RuPt4Pd in P4/mmm, (110) surface, 7.7 Å film by PET-OMat-S (machine-learned potential) -> surface energy σ 2.0 J/m²
Zr6CuAs2 in P-62m, (10-10) surface, 6.4 Å film by optPBE-vdW (remark: doubtful: it includes the strain energy of another functional's geometry) -> surface energy σ 1.8 J/m²